Calculated properties

gaseous Zr(NH2) (name: amidozirconium) was studied in binary-encounter-Bethe (BEB) theory on G0W0 levels//ωB97X-D3(BJ) (remark: not checked against measurements; a ground state's spin is unsure), where its total electron ionization cross section at 50 eV equals 10.4 Å², its total electron ionization cross section at 70 eV equals 10.1 Å², its total electron ionization cross section at 100 eV equals 9.33 Å², its total electron ionization cross section at 200 eV equals 6.95 Å², its total electron ionization cross section at 500 eV equals 3.93 Å² and its total electron ionization cross section at 1000 eV equals 2.35 Å².

Within r²SCAN, a Zn atom (bonded to 4 O; 2.44 Å from the defect) at interstitial H (charge -1; as H on metal; nearest metals Zn at 1.7 Å, Zn at 1.8 Å, Zn at 2.4 Å, Zn at 3.0 Å and Zn at 3.3 Å) in amorphous indium zinc oxide with an atomic In:Zn ratio of 1:3 (remark: not checked against measurements; a learned potential made the glass; it may ionize in a larger cell; usually not the lowest form at this charge; without the cell's charged background, about 0.2 eV higher per unit of positive charge; with the core hole its sign may differ) is found to have a ΔE$_B$(Zn 1s, initial state) with respect to the pristine-film Zn average of 0.02 eV and a change in the atom's initial-state Zn 1s binding energy on introducing the defect of 0.08 eV.

Within HSE06 on r2SCAN geometries, an O atom (bonded to 4 In at 2.21 to 2.29 Å) in amorphous indium zinc oxide with an atomic In:Zn ratio of 5:1 (defect-free quenched configuration #7) (remark: such values missed their lab check; a learned potential made the glass) is found to have a nuclear quadrupole coupling constant C_Q of ¹⁷O of 2.72 MHz.

An In atom (neighbours O at 2.09, 2.10, 2.28 and 2.29 Å; H at 1.91 Å; nearest metal Ga at 3.19 Å; 1.91 Å from the defect) at an O vacancy holding one H (charge +1; as H on metal; the missing O was bonded to 4 In; nearest metals In at 2.1 Å, In at 2.2 Å, In at 2.6 Å, In at 2.6 Å and In at 3.7 Å) in amorphous 3:1:1 indium-gallium-zinc oxide was studied in r2SCAN ΔSCF (remark: not checked against measurements; a learned potential made the glass; without the cell's charged background, about 0.2 eV higher per unit of positive charge), where its E$_B$(In 3d) − ⟨E$_B$(In 3d, defect-free film)⟩ equals 0.52 eV.

An O atom (bonded to 1 Ga at 1.84 Å and 3 Zn at 2.01 to 2.13 Å; 3.0 Å from the defect's centre; 4.0 Å into the amorphous InGaZn4O7 from the interface) at an O vacancy with added 2 F (charge 0; 1.3 Å into the amorphous InGaZn4O7 from the interface) in a stack of HfO$_2$ on InGaZn$_4$O$_7$ (both amorphous) was studied in PBEsol ΔSCF on HSE06 geometries (remark: atoms' shifts narrowly missed their lab check; one small model of the interface), where its O 1s CLS vs. the same atom with the defect absent equals -0.32 eV, its initial-state contribution to the O 1s core-level shift relative to the same atom without the defect equals -0.39 eV and its final-state relaxation contribution to the O 1s BE shift vs. the same atom with no defect equals 0.07 eV.

an intermediate of the gas-phase reaction RuCp2 + Si(NH2)(OSiH3)3 → Ru(NH2)Cp + Si(OSiH3)3(cyclo[CHCHCHCHCH]) (singlet, with both the old and the new bonds; second reactant: a molecular model of an amino group on oxide; surface modeled: silicon oxynitride) was studied in PBE0-D3(BJ)//ωB97X-D3(BJ) (remark: not checked against measurements), where its enthalpy minus the summed enthalpies of the isolated reactants, all at 298 K equals 158.8 kJ mol⁻¹.

Within DD-PBE0 on HSE06 geometries, lanthanum at the hafnium position in HfSiO$_4$ (space group I4$_1$/amd) (charge 0, spin 1/2, about C1 symmetry, nucleus: Hf with 8 O at 2.03 to 2.30 Å, 2.09 Å from the atom with the most spin) (remark: the defect's images may have set the spin's place) is found to have a N↑ − N↓ in the atom's Voronoi cell of -0.013 electrons.

An O atom (bonded to 1 In and 2 Ga; 2.97 Å from the defect) at an O vacancy (charge +2; the missing O was bonded to 1 In and 2 Ga; nearest metals Ga at 2.4 Å, In at 2.5 Å, Ga at 3.4 Å, In at 3.4 Å and Ga at 3.4 Å) in amorphous 2:3:1 indium-gallium-zinc oxide was studied in HSE06 on r2SCAN geometries (remark: such values missed their lab check; a learned potential made the glass; includes a lasting rearrangement of the glass), where its nuclear quadrupole coupling constant C_Q of ¹⁷O equals 4.82 MHz.